Within r2SCAN, Cu2(AsO4)Cl [P21/m] (at 600 K) is found to have a lattice thermal conductivity (a) of 1.2 W/(m K), a lattice thermal conductivity (b) of 1.7 W/(m K) and a lattice thermal conductivity (c) of 2.2 W/(m K).
Sc5Bi4Te [I4/m] was studied in r2SCAN, where its highest phonon energy equals 28 meV.
Within r2SCAN + spin-orbit coupling, hole transport in CsCa(CO3)F [P-62m] (remark: The holes are so heavy that they may hop rather than move in bands, which the calculation assumes) is found to have a Seebeck coefficient at 900 K (doping 1e+18 per cm³) of 738 μV/K, a Seebeck coefficient at 900 K (doping 1e+19 per cm³) of 539 μV/K, a Seebeck coefficient at 900 K (doping 1e+20 per cm³) of 340 μV/K and a Seebeck coefficient at 900 K (doping 1e+21 per cm³) of 129 μV/K.
ZnNi9O10 [P-1] (at 300 K) was studied in r2SCAN+U, where its lattice thermal conductivity (a) equals 24 W/(m K), its lattice thermal conductivity (b) equals 22 W/(m K) and its lattice thermal conductivity (c) equals 19 W/(m K).
PdSn [Pnma] was studied in r2SCAN, where its rms displacement at 298 K (Pd, a) equals 0.086 Å, its rms displacement at 298 K (Pd, b) equals 0.090 Å, its rms displacement at 298 K (Pd, c) equals 0.090 Å, its rms displacement at 298 K (Sn, a) equals 0.084 Å, its rms displacement at 298 K (Sn, b) equals 0.082 Å and its rms displacement at 298 K (Sn, c) equals 0.088 Å.
Holes in MgS [R3m] was studied in HSE06 + spin-orbit coupling, where its Seebeck coefficient at 300 K (doping 1e+18 per cm³) equals 552 μV/K, its Seebeck coefficient at 300 K (doping 1e+19 per cm³) equals 356 μV/K, its Seebeck coefficient at 300 K (doping 1e+20 per cm³) equals 176 μV/K and its Seebeck coefficient at 300 K (doping 1e+21 per cm³) equals 100 μV/K.
MoF3 [R-3c] was studied in r2SCAN+U, where its highest phonon frequency equals 635 cm-1, its highest longitudinal phonon frequency at gamma equals 635 cm-1, its mean phonon frequency equals 286 cm-1, its Debye temperature of the mean phonon frequency equals 549 K, its widest phonon gap equals 71 cm-1 and its zero point energy equals 53.2 meV/atom.
Within r2SCAN+rVV10, Sr2SbH [P4/nmm] (at 600 K) is found to have a frequency below which heat is carried in 100 nm grains (50%) of 69 cm-1 and a frequency below which heat is carried in 100 nm grains (90%) of 128 cm-1.
SiSe2 [I-42d] was studied in r2SCAN+rVV10 and r2SCAN, where its electron Frohlich coupling equals 0.601, its electron polaron binding equals 24 meV, its electron polaron mass equals 0.56 m_e and its mean longitudinal polar phonon equals 40 meV.
Within r2SCAN+rVV10 and r2SCAN, BaCaMgP2 [Cmc21] is found to have a largest longitudinal e of 0.69 C/m², a largest longitudinal d of 15.1 pC/N, a largest shear d of 22.1 pC/N, a size of hydrostatic d of 5.5 pC/N, a largest longitudinal g of 88.3 mV m/N and a largest thickness coupling k2 of 4.5 %.
La3Re2O10 [C2/m] was studied in HSE06, where its electronic permittivity equals 5.53, its refractive index equals 2.35, its birefringence equals 0.472, its reflectance below the gap equals 0.163 and its electronic polarisability equals 28.8 Å³ per formula unit.
Within r2SCAN and r2SCAN+rVV10, AgNbO(SeO3)2 [Cmcm] (remark: has imaginary modes) is found to have an electronic permittivity of 4.70, a refractive index of 2.17, a birefringence of 0.322, a reflectance below the gap of 0.136, an electronic polarisability of 19.9 Å³ per formula unit and a highest polar longitudinal frequency of 880 cm-1.
Within r2SCAN, KMn(SeO4)2 [P-1] is found to have a net moment of 0.00 μB/atom.
olivine MgCoSiO4 was studied in r2SCAN+U, where its vibrational free energy (50 K) equals 83 meV/atom, its vibrational free energy (100 K) equals 82 meV/atom, its vibrational free energy (200 K) equals 76 meV/atom, its vibrational free energy (298 K) equals 63 meV/atom, its vibrational free energy (600 K) equals -7 meV/atom and its vibrational free energy (1000 K) equals -155 meV/atom.
Li2ZrN2 [P-3m1] was studied in r2SCAN, where its rms displacement at 298 K (Li, c) equals 0.087 Å, its rms displacement at 298 K (Li, perpendicular to c) equals 0.096 Å, its rms displacement at 298 K (Zr, c) equals 0.072 Å, its rms displacement at 298 K (Zr, perpendicular to c) equals 0.055 Å, its rms displacement at 298 K (N, c) equals 0.065 Å and its rms displacement at 298 K (N, perpendicular to c) equals 0.064 Å.
Within r2SCAN+U and HSE06, orthorhombic Li3VF6 is found to have a highest polar longitudinal frequency of 674 cm-1.